Computed values

the aqueous MoO₂(OH)-OMoO₂OH + F⁻ reaction (Mo–O cleavage, MoO₃ cluster model) (2 further explicit waters, etchant at 1 mol/L, a path on which the metal first binds the new group) was studied in r2SCAN-D4/SMD//B3LYP-D4 (remark: this method missed its lab check; includes the metal's uptake of water; the metal may hold too few waters; forms with a further bridge, which can be much lower, were left out), where its Gibbs energy of the reactant complex relative to the separated reactants (25 °C) equals -57.9 kJ/mol, its Gibbs energy of the first transition state relative to the separated reactants (Mo-F forms and H transfer, 25 °C) equals -41.3 kJ/mol, its Gibbs energy of the intermediate relative to the separated reactants (with the bond whole and a new group other than water on the metal, 25 °C) equals -74.9 kJ/mol, its Gibbs energy of the second transition state relative to the separated reactants (Mo-O breaks and H transfer, 25 °C) equals -44.4 kJ/mol and its Gibbs energy of the product complex relative to the separated reactants (25 °C) equals -49.8 kJ/mol.
acid hydrolysis by H₃O⁺ of the Si–H bond of the silicon model cluster Si(SiH₃)F₂–H in water (3 further explicit waters, etchant at 1 mol/L, associative path) was studied in PBE0-D3(BJ)/SMD//B3LYP-D4 (remark: this method missed its lab check; probably too high, as the hydronium must stay beside the bond), where its Gibbs energy of the reactant complex relative to the separated reactants (25 °C) equals 34.0 kJ/mol, its Gibbs energy of the first intermediate relative to the separated reactants (adduct, 25 °C) equals 52.0 kJ/mol, its Gibbs energy of the second intermediate relative to the separated reactants (adduct, 25 °C) equals 70.3 kJ/mol, its Gibbs energy of the third transition state relative to the separated reactants (Si-H breaks and H transfer, 25 °C) equals 90.8 kJ/mol and its Gibbs energy of the product complex relative to the separated reactants (25 °C) equals -46.6 kJ/mol.
the aqueous Hf(OH)₃-OHf(OH)₃ + F⁻ reaction (Hf–O cleavage, HfO₂ cluster model) (4 further explicit waters, etchant at 1 mol/L, a path on which the metal first binds the new group) was studied in ωB97M-V/C-PCM//B3LYP-D4 (remark: this method missed its lab check; includes the metal's uptake of water; the metal may hold too few waters; forms with a further bridge, which can be much lower, were left out), where its Gibbs energy of the reactant complex relative to the separated reactants (25 °C) equals -154.1 kJ/mol, its Gibbs energy of the first transition state relative to the separated reactants (Hf-F forms, 25 °C) equals -129.5 kJ/mol, its Gibbs energy of the intermediate relative to the separated reactants (with the bond whole and a new group other than water on the metal, 25 °C) equals -206.8 kJ/mol, its Gibbs energy of the second transition state relative to the separated reactants (Hf-O breaks, 25 °C) equals -149.6 kJ/mol and its Gibbs energy of the product complex relative to the separated reactants (25 °C) equals -188.2 kJ/mol.
Within ωB97M-V/C-PCM//B3LYP-D4, the GeH(OH)₂-SiH₃ + OH⁻ + N(CH₃)₄⁺ reaction (aqueous, Ge-Si cleavage, SiGe cluster model) (3 further explicit waters, etchant at 1 mol/L, its parts already together, associative path) (remark: this method missed its lab check) is found to have a Gibbs energy of the reactant complex relative to the separated reactants (25 °C) of 3.1 kJ/mol, a Gibbs energy of the first transition state relative to the separated reactants (Ge-O forms and 2 H transfers, 25 °C) of 20.6 kJ/mol, a Gibbs energy of the first intermediate relative to the separated reactants (adduct, 25 °C) of 0.5 kJ/mol, a Gibbs energy of the second transition state relative to the separated reactants (Ge-Si breaks, 25 °C) of 58.0 kJ/mol, a Gibbs energy of the second intermediate relative to the separated reactants (with the bond broken and a new group on the center, 25 °C) of 51.6 kJ/mol and a Gibbs energy of the third transition state relative to the separated reactants (H transfer, 25 °C) of 57.7 kJ/mol.
Within DLPNO-CCSD(T)/CBS//B3LYP-D4 plus ωB97M-V/SMD solvation, aqueous H₂O₂ oxidation of Si–H in SiH₂(SiH₃)-H with F⁻ present, a cluster model of Si (3 further explicit waters, etchant at 1 mol/L, its parts already together, multistep oxidation) (remark: this method missed its lab check) is found to have a Gibbs energy of the reactant complex relative to the separated reactants (25 °C) of 25.9 kJ/mol, a Gibbs energy of the first transition state relative to the separated reactants (Si-F forms, 25 °C) of 64.1 kJ/mol, a Gibbs energy of the intermediate relative to the separated reactants (adduct, 25 °C) of 60.5 kJ/mol, a Gibbs energy of the second transition state relative to the separated reactants (H-O forms, Si-H breaks, O-O breaks and H transfer, 25 °C) of 119.8 kJ/mol and a Gibbs energy of the product complex relative to the separated reactants (25 °C) of -402.8 kJ/mol.
the aqueous cleavage of the Hf-O bond of Hf(OH)3-OHf(OH)3 (a cluster model of HfO2) by acid hydrolysis with H3O⁺ (4 further explicit waters, etchant at 1 mol/L, hydrolysis) was studied in ωB97M-V/C-PCM//B3LYP-D4 (remark: this method missed its lab check; includes the metal's uptake of water; the metal may hold too few waters; forms with a further bridge, which can be much lower, were left out), where its Gibbs energy of the reactant complex relative to the separated reactants (25 °C) equals -196.6 kJ/mol, its Gibbs energy of the transition state relative to the separated reactants (Hf-O breaks, 25 °C) equals -128.4 kJ/mol and its Gibbs energy of the product complex relative to the separated reactants (25 °C) equals -183.3 kJ/mol.
Within r2SCAN-D4/SMD//B3LYP-D4, Si-N bond breaking in silicon nitride (modeled by the cluster Si(OH)₃-NHSi(OH)₃) by an aqueous F⁻/NH₄⁺ etchant (3 further explicit waters, etchant at 1 mol/L, its parts already together, associative path) (remark: this method missed its lab check) is found to have a Gibbs energy of the reactant complex relative to the separated reactants (25 °C) of -8.6 kJ/mol, a Gibbs energy of the first transition state relative to the separated reactants (Si-F forms, 25 °C) of 28.3 kJ/mol, a Gibbs energy of the first intermediate relative to the separated reactants (adduct, 25 °C) of 15.5 kJ/mol, a Gibbs energy of the second transition state relative to the separated reactants (H transfer, 25 °C) of 22.9 kJ/mol, a Gibbs energy of the second intermediate relative to the separated reactants (adduct, 25 °C) of -7.8 kJ/mol and a Gibbs energy of the third transition state relative to the separated reactants (Si-N breaks, 25 °C) of 8.8 kJ/mol.
Within PBE0-D3(BJ)/SMD//B3LYP-D4, the aqueous Ge(SiH₃)(OH)₂-SiH₃ + HF reaction (Ge–Si cleavage, SiGe cluster model) (6 further explicit waters, etchant at 1 mol/L, associative path) (remark: this method missed its lab check) is found to have a Gibbs energy of the reactant complex relative to the separated reactants (25 °C) of 11.5 kJ/mol, a Gibbs energy of the first transition state relative to the separated reactants (Ge-F forms, 25 °C) of 51.5 kJ/mol, a Gibbs energy of the first intermediate relative to the separated reactants (adduct, 25 °C) of 44.3 kJ/mol, a Gibbs energy of the second transition state relative to the separated reactants (Ge-Si breaks, 25 °C) of 139.9 kJ/mol, a Gibbs energy of the second intermediate relative to the separated reactants (with the bond broken and a new group on the center, 25 °C) of 135.0 kJ/mol and a Gibbs energy of the third transition state relative to the separated reactants (2 H transfers, 25 °C) of 140.0 kJ/mol.
the aqueous cleavage of the Si-N bond of Si(SiH3)3-NHSiH3 (a cluster model of silicon-rich nitride) by F⁻ (3 further explicit waters, etchant at 1 mol/L, associative path) was studied in ωB97M-V/C-PCM//B3LYP-D4 (remark: this method missed its lab check), where its Gibbs energy of the reactant complex relative to the separated reactants (25 °C) equals 36.6 kJ/mol, its Gibbs energy of the first transition state relative to the separated reactants (Si-F forms, 25 °C) equals 51.1 kJ/mol, its Gibbs energy of the first intermediate relative to the separated reactants (adduct, 25 °C) equals 35.2 kJ/mol, its Gibbs energy of the second transition state relative to the separated reactants (H transfer, 25 °C) equals 72.7 kJ/mol and its Gibbs energy of the second intermediate relative to the separated reactants (adduct, 25 °C) equals 72.3 kJ/mol.
wet-chemical Ge-Si bond oxidation in SiGe (Ge(SiH₃)₃-SiH₃ cluster) by aqueous H₂O₂ containing HCl (3 further explicit waters, etchant at 1 mol/L, its parts already together, one-step oxidation) was studied in ωB97M-V/SMD//B3LYP-D4 (remark: this method missed its lab check), where its Gibbs energy of the reactant complex relative to the separated reactants (25 °C) equals 32.0 kJ/mol, its Gibbs energy of the transition state relative to the separated reactants (Ge-O forms, Si-O forms, Ge-Si breaks, O-O breaks and H transfer, 25 °C) equals 137.1 kJ/mol and its Gibbs energy of the product complex relative to the separated reactants (25 °C) equals -413.6 kJ/mol.
Si-N bond breaking in silicon nitride (modeled by the cluster Si(NHSiH₃)(NH₂)₂-NH₂) by an aqueous F⁻/NH₄⁺ etchant (3 further explicit waters, etchant at 1 mol/L, its parts already together, associative path) was studied in ωB97M-V/C-PCM//B3LYP-D4 (remark: this method missed its lab check), where its Gibbs energy of the reactant complex relative to the separated reactants (25 °C) equals 31.2 kJ/mol, its Gibbs energy of the first transition state relative to the separated reactants (Si-F forms, 25 °C) equals 43.5 kJ/mol, its Gibbs energy of the intermediate relative to the separated reactants (adduct, 25 °C) equals -12.3 kJ/mol, its Gibbs energy of the second transition state relative to the separated reactants (Si-N breaks, 25 °C) equals 10.7 kJ/mol and its Gibbs energy of the product complex relative to the separated reactants (25 °C) equals -59.1 kJ/mol.
Within PBE0-D3(BJ)/SMD//B3LYP-D4, aqueous-phase Si-C bond scission by acidic hydrolysis (H₃O⁺) in the SiF₃-CH₂CH₂SiH₃ cluster model of SiC or SiCO (3 further explicit waters, etchant at 1 mol/L, associative path) (remark: this method missed its lab check; probably too high, as the hydronium must stay beside the bond) is found to have a Gibbs energy of the reactant complex relative to the separated reactants (25 °C) of 36.9 kJ/mol, a Gibbs energy of the intermediate relative to the separated reactants (adduct, 25 °C) of 67.1 kJ/mol, a Gibbs energy of the second transition state relative to the separated reactants (Si-O forms, Si-C breaks and 2 H transfers, 25 °C) of 175.3 kJ/mol and a Gibbs energy of the product complex relative to the separated reactants (25 °C) of -33.2 kJ/mol.
Within r2SCAN-D4/SMD//B3LYP-D4, the aqueous cleavage of the Si-O bond of Si(OSiH3)(OH)2-OSiH3 (a cluster model of SiO2) by OH⁻ (4 further explicit waters, etchant at 1 mol/L, associative path) (remark: this method missed its lab check) is found to have a Gibbs energy of the reactant complex relative to the separated reactants (25 °C) of -26.9 kJ/mol, a Gibbs energy of the first transition state relative to the separated reactants (Si-O forms and H transfer, 25 °C) of 39.0 kJ/mol, a Gibbs energy of the intermediate relative to the separated reactants (adduct, 25 °C) of 0.0 kJ/mol, a Gibbs energy of the second transition state relative to the separated reactants (Si-O breaks, 25 °C) of 20.5 kJ/mol and a Gibbs energy of the product complex relative to the separated reactants (25 °C) of -26.2 kJ/mol.
Within LC-ωPBE-D3(BJ)/SMD//B3LYP-D4, cleavage of the SiHF-Si back bond (the Si-Si bond) by water with H₃PO₄ as helper on an edge of a ten-atom Si cluster capped with H, representing a Si(100) face, in aqueous solution (3 further explicit waters, etchant at 1 mol/L, associative path) (remark: this method missed its lab check) is found to have a Gibbs energy of the reactant complex relative to the separated reactants (25 °C) of 19.7 kJ/mol, a Gibbs energy of the first transition state relative to the separated reactants (Si-O forms and H transfer, 25 °C) of 78.8 kJ/mol, a Gibbs energy of the first intermediate relative to the separated reactants (adduct, 25 °C) of 64.4 kJ/mol, a Gibbs energy of the second transition state relative to the separated reactants (Si-Si breaks, 25 °C) of 97.3 kJ/mol, a Gibbs energy of the second intermediate relative to the separated reactants (with the bond broken and a new group on the center, 25 °C) of 92.4 kJ/mol and a Gibbs energy of the third transition state relative to the separated reactants (3 H transfers, 25 °C) of 102.3 kJ/mol.
Si-Si oxidation in the SiHF₂-SiH₃ silicon cluster model by H₂SO₅(aq) (3 further explicit waters, etchant at 1 mol/L, its parts already together, multistep oxidation) was studied in r2SCAN-D4/SMD//B3LYP-D4 (remark: this method missed its lab check), where its Gibbs energy of the reactant complex relative to the separated reactants (25 °C) equals 26.5 kJ/mol, its Gibbs energy of the intermediate relative to the separated reactants (adduct, 25 °C) equals 39.0 kJ/mol, its Gibbs energy of the second transition state relative to the separated reactants (Si-O forms, Si-Si breaks, O-O breaks and H transfer, 25 °C) equals 35.9 kJ/mol and its Gibbs energy of the product complex relative to the separated reactants (25 °C) equals -514.8 kJ/mol.
Si–Si bond scission by HF₂⁻ in water for the silicon model cluster SiF₃–SiH₂SiH₃ (3 further explicit waters, etchant at 1 mol/L, associative path) was studied in DLPNO-CCSD(T)/CBS//B3LYP-D4 plus ωB97M-V/SMD solvation (remark: this method missed its lab check), where its Gibbs energy of the reactant complex relative to the separated reactants (25 °C) equals 20.7 kJ/mol, its Gibbs energy of the first intermediate relative to the separated reactants (adduct, 25 °C) equals -10.0 kJ/mol, its Gibbs energy of the second transition state relative to the separated reactants (Si-F forms and H transfer, 25 °C) equals 16.6 kJ/mol, its Gibbs energy of the second intermediate relative to the separated reactants (adduct, 25 °C) equals 4.0 kJ/mol, its Gibbs energy of the third transition state relative to the separated reactants (Si-Si breaks and H transfer, 25 °C) equals 49.1 kJ/mol and its Gibbs energy of the product complex relative to the separated reactants (25 °C) equals -147.4 kJ/mol.
Within ωB97M-V/SMD//B3LYP-D4, the aqueous cleavage of the Si-H bond of SiH2(NH2)-H (a cluster model of hydrogen-rich nitride or polysilazane) by water (3 further explicit waters, in pure water, associative path) (remark: this method missed its lab check) is found to have a Gibbs energy of the reactant complex relative to the separated reactants (25 °C) of 15.6 kJ/mol, a Gibbs energy of the first transition state relative to the separated reactants (Si-O forms and 4 H transfers, 25 °C) of 69.5 kJ/mol, a Gibbs energy of the intermediate relative to the separated reactants (adduct, 25 °C) of -12.1 kJ/mol, a Gibbs energy of the second transition state relative to the separated reactants (Si-H breaks and 2 H transfers, 25 °C) of 90.6 kJ/mol and a Gibbs energy of the product complex relative to the separated reactants (25 °C) of -92.3 kJ/mol.
Within r2SCAN-D4/SMD//B3LYP-D4, the splitting of the B–O bond of B(OH)₂-OSi(OH)₃ (a molecular model of borosilicate glass) on reaction with HF in water (2 further explicit waters, etchant at 1 mol/L, associative path) (remark: this method missed its lab check) is found to have a Gibbs energy of the reactant complex relative to the separated reactants (25 °C) of 11.3 kJ/mol, a Gibbs energy of the first transition state relative to the separated reactants (B-F forms and H transfer, 25 °C) of 46.9 kJ/mol, a Gibbs energy of the first intermediate relative to the separated reactants (adduct, 25 °C) of 16.9 kJ/mol, a Gibbs energy of the second intermediate relative to the separated reactants (adduct, 25 °C) of 28.7 kJ/mol, a Gibbs energy of the third transition state relative to the separated reactants (B-O breaks, 25 °C) of 38.3 kJ/mol and a Gibbs energy of the product complex relative to the separated reactants (25 °C) of 8.0 kJ/mol.
Within PBE0-D3(BJ)/SMD//B3LYP-D4, the Zr-O bond-breaking step in wet etching of ZrO₂ (modeled by the ZrF₃-OZr(OH)₃ cluster) by liquid water (3 further explicit waters, in pure water, hydrolysis) (remark: this method missed its lab check; includes the metal's uptake of water; the metal may hold too few waters; forms with a further bridge, which can be much lower, were left out) is found to have a Gibbs energy of the reactant complex relative to the separated reactants (25 °C) of -82.8 kJ/mol and a Gibbs energy of the transition state relative to the separated reactants (Zr-O breaks, 25 °C) of -38.3 kJ/mol.
Within LC-ωPBE-D3(BJ)/SMD//B3LYP-D4, the aqueous cleavage of the Si-Sb bond of SiF3-SbH2 (a cluster model of antimony-doped silicon) by HF (3 further explicit waters, etchant at 1 mol/L, associative path) (remark: this method missed its lab check) is found to have a Gibbs energy of the reactant complex relative to the separated reactants (25 °C) of 31.7 kJ/mol, a Gibbs energy of the first transition state relative to the separated reactants (Si-F forms and H transfer, 25 °C) of 34.6 kJ/mol, a Gibbs energy of the first intermediate relative to the separated reactants (adduct, 25 °C) of 8.7 kJ/mol, a Gibbs energy of the second transition state relative to the separated reactants (Si-O forms, 25 °C) of 50.7 kJ/mol, a Gibbs energy of the second intermediate relative to the separated reactants (adduct, 25 °C) of 39.1 kJ/mol and a Gibbs energy of the third transition state relative to the separated reactants (Si-Sb breaks and 2 H transfers, 25 °C) of 56.5 kJ/mol.
the aqueous oxidation of the Si-Si bond of SiH2F-SiH3 (a cluster model of silicon) by H2SO5 (3 further explicit waters, etchant at 1 mol/L, its parts already together, multistep oxidation) was studied in ωB97M-V/SMD//B3LYP-D4 (remark: this method missed its lab check), where its Gibbs energy of the reactant complex relative to the separated reactants (25 °C) equals 26.0 kJ/mol, its Gibbs energy of the first transition state relative to the separated reactants (Si-O forms and H transfer, 25 °C) equals 79.9 kJ/mol, its Gibbs energy of the intermediate relative to the separated reactants (adduct, 25 °C) equals 67.4 kJ/mol, its Gibbs energy of the second transition state relative to the separated reactants (Si-O forms, Si-Si breaks, O-O breaks and 2 H transfers, 25 °C) equals 91.7 kJ/mol and its Gibbs energy of the product complex relative to the separated reactants (25 °C) equals -514.1 kJ/mol.
Si–Ge bond cleavage in Si(GeH₃)(OH)F-GeH₃ (a cluster model of SiGe) by OH⁻ in aqueous solution (3 further explicit waters, etchant at 1 mol/L, associative path) was studied in LC-ωPBE-D3(BJ)/SMD//B3LYP-D4 (remark: this method missed its lab check), where its Gibbs energy of the reactant complex relative to the separated reactants (25 °C) equals -14.7 kJ/mol, its Gibbs energy of the first transition state relative to the separated reactants (Si-O forms and 2 H transfers, 25 °C) equals 27.1 kJ/mol, its Gibbs energy of the first intermediate relative to the separated reactants (adduct, 25 °C) equals -20.3 kJ/mol, its Gibbs energy of the second transition state relative to the separated reactants (Si-Ge breaks, 25 °C) equals 1.0 kJ/mol, its Gibbs energy of the second intermediate relative to the separated reactants (with the bond broken and a new group on the center, 25 °C) equals -23.6 kJ/mol and its Gibbs energy of the third transition state relative to the separated reactants (H transfer, 25 °C) equals -22.8 kJ/mol.
Within DLPNO-CCSD(T)/CBS//B3LYP-D4 plus ωB97M-V/SMD solvation, Si–Si bond scission by HF₂⁻ in water for the silicon model cluster SiH(SiH₃)₂–SiH₃ (no further explicit waters, etchant at 1 mol/L, direct path with no adduct) (remark: this method missed its lab check; with so few waters the separated reactants lie too high, so the etchant seems too reactive) is found to have a Gibbs energy of the reactant complex relative to the separated reactants (25 °C) of 28.5 kJ/mol, a Gibbs energy of the first transition state relative to the separated reactants (Si-F forms and Si-Si breaks, 25 °C) of 92.0 kJ/mol, a Gibbs energy of the intermediate relative to the separated reactants (with the bond broken and a new group on the center, 25 °C) of 91.5 kJ/mol, a Gibbs energy of the second transition state relative to the separated reactants (H transfer, 25 °C) of 92.3 kJ/mol and a Gibbs energy of the product complex relative to the separated reactants (25 °C) of -53.6 kJ/mol.
Within DLPNO-CCSD(T)/CBS//B3LYP-D4 plus ωB97M-V/SMD solvation, the aqueous cleavage of the Si-Si bond of SiF3-SiH2BH3⁻ (a cluster model of boron-doped silicon) by HF2⁻ (3 further explicit waters, etchant at 1 mol/L) (remark: this method missed its lab check; continuum solvation is poor at so high a charge) is found to have a Gibbs energy of the reactant complex relative to the separated reactants (25 °C) of 35.6 kJ/mol and a Gibbs energy of the product complex relative to the separated reactants (25 °C) of -130.2 kJ/mol.